DFT results

a-InGaZnO4 (cooling rate 3 K/ps), Zn atom (bonded to 5 O; 2.42 Å from the defect) at interstitial H (charge +1; as a hydroxyl; nearest metals Zn at 2.3 Å, Ga at 2.4 Å, Zn at 2.4 Å, In at 2.6 Å and Zn at 2.7 Å) by LAK on r²SCAN geometries (remark: such values missed their lab check; a learned potential made the glass) → C_Q(⁶⁷Zn) -28.5 MHz
amorphous Ga-Zn oxide (Ga:Zn = 1:5), Zn atom (bonded to 3 O; 3.76 Å from the defect) at interstitial H (charge +1; as a hydroxyl; nearest metals Ga at 2.3 Å, Zn at 2.6 Å, Ga at 2.7 Å, Zn at 2.9 Å and Zn at 3.1 Å) by r²SCAN (remark: such values missed their lab check; a learned potential made the glass) → C_Q(⁶⁷Zn) 49.2 MHz, quadrupolar asymmetry parameter ηQ 0.68
amorphous indium-zinc oxide (1:5 In:Zn), Zn atom (bonded to 4 O at 1.91 to 2.03 Å), quenched sample no. 1, free of defects by HSE06 on r²SCAN geometries (remark: such values missed their lab check; a learned potential made the glass) → C_Q(⁶⁷Zn) 23.0 MHz
amorphous InGaZnO_x (In/Ga/Zn molar ratio 10/1/1), Zn atom (bonded to 3 O; to 4 O without the defect; 2.94 Å from the defect) at interstitial H (charge -1; as a hydroxyl; nearest metals In at 2.6 Å, Zn at 2.6 Å, In at 2.7 Å, In at 2.8 Å and Zn at 2.9 Å) by HSE06 on r²SCAN geometries (remark: such values missed their lab check; a learned potential made the glass; it may ionize in a larger cell; metals trap two of the electrons, and in HSE06 such forms are almost never as stable as charge +1) → C_Q(⁶⁷Zn) 49.3 MHz
amorphous In-Ga-Zn oxide (In:Ga:Zn = 2:1:1), Zn atom (bonded to 3 O; to 4 O without the defect; 1.85 Å from the defect) at an O vacancy (charge 0; the missing O was bonded to 2 In and 2 Zn; nearest metals Zn at 1.6 Å, Zn at 1.9 Å, In at 2.1 Å, In at 2.5 Å and Ga at 3.4 Å) by r²SCAN (remark: such values missed their lab check; a learned potential made the glass) → C_Q(⁶⁷Zn) 10.5 MHz, quadrupolar asymmetry parameter ηQ 0.68
amorphous InGaZnO_x (In/Ga/Zn molar ratio 4/2/3), Zn atom (bonded to 4 O; to 5 O without the defect; 2.32 Å from the defect) at an O vacancy (charge +2; the missing O was bonded to 2 In, 1 Ga and 1 Zn; nearest metals In at 2.0 Å, Zn at 2.3 Å, Ga at 2.3 Å, In at 2.7 Å and In at 3.4 Å) by LAK on r²SCAN geometries (remark: such values missed their lab check; a learned potential made the glass; the structure isn't a minimum in HSE06) → C_Q(⁶⁷Zn) 32.5 MHz
amorphous InGaZnO_x (In/Ga/Zn molar ratio 1/1/4), Zn atom (bonded to 5 O; 3.28 Å from the defect) at interstitial H (charge -1; as H on metal; nearest metals Zn at 1.7 Å, Zn at 1.8 Å, Zn at 2.2 Å, Zn at 2.7 Å and Zn at 2.9 Å) by HSE06 on r²SCAN geometries (remark: such values missed their lab check; a learned potential made the glass; usually not the lowest form at this charge) → C_Q(⁶⁷Zn) -19.2 MHz
amorphous In-Zn oxide (In:Zn = 1:1), Zn atom (bonded to 4 O; 3.98 Å from the defect) at an O vacancy holding one H (charge +1; as H on metal; the missing O was bonded to 2 In and 1 Zn; nearest metals In at 2.0 Å, Zn at 2.1 Å, In at 2.2 Å, In at 3.1 Å and Zn at 3.7 Å) by r²SCAN (remark: such values missed their lab check; a learned potential made the glass) → C_Q(⁶⁷Zn) 10.5 MHz, quadrupolar asymmetry parameter ηQ 0.83